Computed values

* polar orthorhombic (space group No. 29) HfO₂ co-substituted with Al (12.5% of cation sites) and Ce (6.25% of cation sites) plus compensating O-site vacancies (3.12% of O sites), stress-free, one Hf₂₆Al₄Ce₂O₆₂ SQS, homogeneous ferroelectric reversal, oxygen shifting across the cation planes via the Pbcm phase: DFT (LDA) (remark: the same calculation in r2SCAN+rVV10 missed its lab check; real films switch at far lower fields) forward intrinsic coercive field (maximum-slope estimate from the switching path) 17.5 MV/cm, ideal coercive field from the steepest point of the switching energy profile, backward 17.1 MV/cm
* Ge-doped polar orthorhombic (Pca2_1) ZrO₂ with Ge on 3.12% of the cation sites and uncompensated vacancies on 1.56% of the O sites, zero stress, one Zr₃₁GeO₆₃ SQS supercell, coherent switching path through the t-phase: DFT-PBEsol (remark: the same calculation in r2SCAN+rVV10 missed its lab check; real films switch at far lower fields) forward intrinsic coercive field (maximum-slope estimate from the switching path) 10.9 MV/cm, ideal coercive field from the steepest point of the switching energy profile, backward 5.4 MV/cm
* B-substituted wurtzite AlN (16.7% cation-site substitution), zero stress, single Al₄₀B₈N₄₈ SQS, homogeneous polarization switching via the nonpolar h-BN-like phase: r²SCAN+rVV10 (remark: this method missed its lab check; real films switch at far lower fields) forward intrinsic coercive field (maximum-slope estimate from the switching path) 33.4 MV/cm, ideal coercive field from the steepest point of the switching energy profile, backward 30.7 MV/cm
* polar Pca2₁ phase of ZrO₂ with 6.25 cat.% Ti, (111) epitaxial film, biaxial strain of 0%, alloy modelled by one Zr₃₀Ti₂O₆₄ SQS, spatially uniform switching where the spacer layers turn polar and the polar layers turn into spacers: DFT-r2SCAN (remark: the same calculation in r2SCAN+rVV10 missed its lab check; real films switch at far lower fields) forward intrinsic coercive field (maximum-slope estimate from the switching path) 9.0 MV/cm, ideal coercive field from the steepest point of the switching energy profile, backward 8.9 MV/cm
* polar orthorhombic (Pca21) HfO2 with Sm on 6.25% of the cation sites and compensating vacancies on 1.56% of the O sites, stress-free, one quasi-random Hf30Sm2O63 cell, uniform polarization reversal with the polar and spacer layers swapping roles: r²SCAN+rVV10 (remark: this method missed its lab check; another path to the same state is lower; real films switch at far lower fields) forward intrinsic coercive field (maximum-slope estimate from the switching path) 16.3 MV/cm, ideal coercive field from the steepest point of the switching energy profile, backward 12.9 MV/cm
* Sc-doped polar orthorhombic Hf₀.₅Zr₀.₅O₂ (Pca2₁) with Sc on 6.25% of cation sites and charge-compensating vacancies on 1.56% of O sites, film orientation (111), biaxial strain -2%, one Hf₁₅Zr₁₅Sc₂O₆₃ SQS, switching path: uniform, via tetragonal: r²SCAN+rVV10 (remark: this method missed its lab check; real films switch at far lower fields) forward intrinsic coercive field (maximum-slope estimate from the switching path) 10.1 MV/cm, ideal coercive field from the steepest point of the switching energy profile, backward 9.3 MV/cm
* polar Pca2₁ phase of ZrO₂ with 6.25 cat.% Ge, (001) epitaxial film, biaxial strain of -3%, alloy modelled by one Zr₃₀Ge₂O₆₄ SQS, spatially uniform switching where the spacer layers turn polar and the polar layers turn into spacers: DFT-r2SCAN (remark: the same calculation in r2SCAN+rVV10 missed its lab check; real films switch at far lower fields) forward intrinsic coercive field (maximum-slope estimate from the switching path) 7.4 MV/cm, ideal coercive field from the steepest point of the switching energy profile, backward 7.3 MV/cm
* wurtzite AlN in which Zn replaces 6.25% of the cations and 2.08% of the N sites are left vacant for charge compensation, zero stress, single Al₄₅Zn₃N₄₇ SQS, homogeneous polarization switching via the nonpolar h-BN-like phase: DFT-PBEsol (remark: the same calculation in r2SCAN+rVV10 missed its lab check; real films switch at far lower fields) forward intrinsic coercive field (maximum-slope estimate from the switching path) 25.0 MV/cm, ideal coercive field from the steepest point of the switching energy profile, backward 24.8 MV/cm
* polar orthorhombic (Pca21) ZrO2 with Sn on 3.12% of the cation sites and uncompensated vacancies on 3.12% of the O sites, stress-free, one quasi-random Zr31SnO62 cell, uniform polarization reversal with oxygen crossing the cation planes, through Pbcm: DFT-r2SCAN (remark: the same calculation in r2SCAN+rVV10 missed its lab check; real films switch at far lower fields) forward intrinsic coercive field (maximum-slope estimate from the switching path) 13.5 MV/cm, ideal coercive field from the steepest point of the switching energy profile, backward 12.1 MV/cm
* Mg-doped polar orthorhombic Hf₀.₅Zr₀.₅O₂ (Pca2₁) with Mg on 3.12% of cation sites and charge-compensating vacancies on 1.56% of O sites, film orientation (001), biaxial strain -2%, one Zr₁₆Hf₁₅MgO₆₃ SQS, switching path: uniform, via tetragonal: DFT-PBEsol (remark: the same calculation in r2SCAN+rVV10 missed its lab check; real films switch at far lower fields) forward intrinsic coercive field (maximum-slope estimate from the switching path) 11.0 MV/cm, ideal coercive field from the steepest point of the switching energy profile, backward 10.1 MV/cm
* polar orthorhombic (Pca21) HfO2 with Gd on 3.12% of the cation sites and Nb on 3.12% of the cation sites, stress-free, one quasi-random Hf30GdNbO64 cell, uniform polarization reversal through the tetragonal structure: DFT (LDA) (remark: the same calculation in r2SCAN+rVV10 missed its lab check; real films switch at far lower fields) forward intrinsic coercive field (maximum-slope estimate from the switching path) 17.2 MV/cm, ideal coercive field from the steepest point of the switching energy profile, backward 17.3 MV/cm
* polar orthorhombic (Pca21) Hf0.5Zr0.5O2 with La on 6.25% of the cation sites and compensating vacancies on 1.56% of the O sites, (111) film at +2% biaxial strain, one quasi-random Hf15Zr15La2O63 cell, uniform polarization reversal with the polar and spacer layers swapping roles: r²SCAN+rVV10 (remark: this method missed its lab check; real films switch at far lower fields) forward intrinsic coercive field (maximum-slope estimate from the switching path) 7.4 MV/cm, ideal coercive field from the steepest point of the switching energy profile, backward 4.1 MV/cm